{"compound": "LuIn2GaN4", "space_group": "P3m1, #156", "method": "PET-MAD-S 1.6 (machine-learned potential)", "Hill shear modulus [GPa]": 52.02, "Hill Young's modulus EH [GPa]": 138.9, "C11 [GPa]": 218.2, "C12 [GPa]": 102.5, "C13 [GPa]": 97.53, "C33 [GPa]": 231.8}
{"compound": "Mg2HgZn3O6", "space_group": "P3m1, #156", "method": "SevenNet-l3i5 (machine-learned potential)", "Hill shear modulus [GPa]": 34.86, "Hill Young's modulus EH [GPa]": 94.66, "C11 [GPa]": 167.0, "C12 [GPa]": 84.79, "C13 [GPa]": 71.77, "C33 [GPa]": 210.6}
{"compound": "hexagonal WSi2", "space_group": "P6222", "experiment": "WSi2 (I4/mmm): shear modulus = 204 GPa, Young's modulus = 468 GPa", "method": "GGA-PBEsol", "Hill shear modulus [GPa]": 158.1, "Hill Young's modulus EH [GPa]": 387.4, "C11 [GPa]": 454.5, "C12 [GPa]": 86.53, "C13 [GPa]": 149.6, "C33 [GPa]": 440.1}
{"compound": "Cd2SiTe4", "space_group": "I-42m, #121", "method": "PET-MAD-S 1.6+D3(BJ) (machine-learned potential)", "Hill shear modulus [GPa]": 11.47, "Hill Young's modulus EH [GPa]": 30.20, "C11 [GPa]": 41.14, "C12 [GPa]": 14.63, "C13 [GPa]": 25.09, "C33 [GPa]": 34.97}
{"compound": "FrRb2Ag3Bi2", "space_group": "R-3m", "method": "PET-MAD-S 1.6 (machine-learned potential)", "Hill shear modulus [GPa]": 9.12, "Hill Young's modulus EH [GPa]": 23.27, "C11 [GPa]": 28.00, "C12 [GPa]": 11.61, "C13 [GPa]": 11.55, "C33 [GPa]": 30.05}
{"compound": "ordered Hg0.25Mg0.75S", "space_group": "P-4m2, #115", "method": "PET-OMAD-S (machine-learned potential)", "Hill shear modulus [GPa]": 16.66, "Hill Young's modulus EH [GPa]": 45.51, "C11 [GPa]": 84.61, "C12 [GPa]": 36.57, "C13 [GPa]": 50.35, "C33 [GPa]": 65.38}
{"compound": "BaPtGaSn2", "space_group": "I4mm, #107", "method": "PET-OMat-S (machine-learned potential)", "Hill shear modulus [GPa]": 28.30, "Hill Young's modulus EH [GPa]": 73.03, "C11 [GPa]": 91.86, "C12 [GPa]": 32.77, "C13 [GPa]": 44.65, "C33 [GPa]": 95.83}
{"compound": "Cd6S2SeTe3", "space_group": "P3m1, #156", "method": "Stillinger-Weber (force field)", "Hill shear modulus [GPa]": 25.44, "Hill Young's modulus EH [GPa]": 64.93, "C11 [GPa]": 81.98, "C12 [GPa]": 30.92, "C13 [GPa]": 29.56, "C33 [GPa]": 91.68}
{"compound": "W3In", "space_group": "Pm-3n, #223", "method": "MACE-MPA-0 (machine-learned potential)", "Hill shear modulus [GPa]": 84.52, "Hill Young's modulus EH [GPa]": 228.7, "C11 [GPa]": 460.4, "C12 [GPa]": 159.2, "C44 [GPa]": 56.24, "isotropic Poisson ratio (VRH)": 0.353}
{"compound": "ZrS2", "space_group": "Fd-3m", "method": "PET-OMAD-S (machine-learned potential)", "Hill shear modulus [GPa]": 27.79, "Hill Young's modulus EH [GPa]": 68.58, "C11 [GPa]": 69.49, "C12 [GPa]": 29.70, "C44 [GPa]": 34.77, "highest phonon frequency at q = 0 for the cell used in the calculation [cm^-1]": 327.5}
{"compound": "NaLi2Sb", "space_group": "R3m", "method": "MACE-MPA-0 (machine-learned potential)", "Hill shear modulus [GPa]": 15.30, "Hill Young's modulus EH [GPa]": 37.61, "C11 [GPa]": 72.72, "C12 [GPa]": 19.19, "C13 [GPa]": 5.31, "C33 [GPa]": 29.07}
{"compound": "Cs3Br2I", "space_group": "P-3m1, #164", "method": "SevenNet-0 (machine-learned potential)", "Hill shear modulus [GPa]": 2.65, "Hill Young's modulus EH [GPa]": 7.37, "C11 [GPa]": 14.94, "C12 [GPa]": 7.66, "C13 [GPa]": 10.83, "C33 [GPa]": 12.27}
{"compound": "KBeSb", "space_group": "P63/mmc", "method": "PET-OMat-S (machine-learned potential)", "Hill shear modulus [GPa]": 23.04, "Hill Young's modulus EH [GPa]": 55.80, "C11 [GPa]": 99.82, "C12 [GPa]": 26.19, "C13 [GPa]": 6.54, "C33 [GPa]": 42.85}
{"compound": "BaAgZnAs2", "space_group": "I-4m2, #119", "method": "SevenNet-l3i5 (machine-learned potential)", "Hill shear modulus [GPa]": 16.63, "Hill Young's modulus EH [GPa]": 45.20, "C11 [GPa]": 84.26, "C12 [GPa]": 31.66, "C13 [GPa]": 44.10, "C33 [GPa]": 73.91}
{"compound": "ScAlGe", "space_group": "I4/mmm, #139", "method": "PET-OMat-S (machine-learned potential)", "Hill shear modulus [GPa]": 46.14, "Hill Young's modulus EH [GPa]": 117.1, "C11 [GPa]": 141.8, "C12 [GPa]": 70.49, "C13 [GPa]": 36.93, "C33 [GPa]": 187.3}
{"compound": "Ta2WSiC4", "space_group": "P3m1", "method": "MACE-MPA-0 (machine-learned potential)", "Hill shear modulus [GPa]": 53.50, "Hill Young's modulus EH [GPa]": 147.1, "C11 [GPa]": 271.5, "C12 [GPa]": 144.9, "C13 [GPa]": 162.7, "C33 [GPa]": 285.4}